| compound | symmetry | case | method | remark | result |
|---|---|---|---|---|---|
| rhombohedral Al6GaAs6Sb | R3m | - | optB88-vdW | - | volume per atom 25 Å³/atom |
| CdZrNi2In | Cmmm | +1% uniaxial strain along [001] | MACE-MPA-0 (machine-learned potential) | doubtful: it relaxed to a cell whose proportions differ from the given one's by over 8% | strain energy Es 0.240 meV per atom; uniaxial stress σ (positive in tension) 0.396 GPa |
| monoclinic ZnCu7 | P2/m | - | PBE | - | density of states within about 0.2 eV of the Fermi energy 0.316 states/eV per atom |
| rhombohedral CoRh | R-3m | - | PW91 | - | volume per atom 13 Å³/atom |